{"compound": "Y5Mg4Al", "space_group": "P4/mmm", "method": "r2SCAN", "width of hyperbolic range [eV]": 0.00, "mean interband ε2 from 800 to 2500 nm": 25}